Calculated properties

Crystal  Symmetry  Theory  Result
lithium manganese nickel silicide LiMnNiSi  F-43m  r²SCAN  density 5.25 g/cm³; energy above competing phases 86 meV/atom; cohesive energy 3.86 eV/atom; states at Fermi level 0.24 per eV per atom
NbTaS₂Br₂  Cm  optB86b-vdW  density 6.23 g/cm³; energy above competing phases 32 meV/atom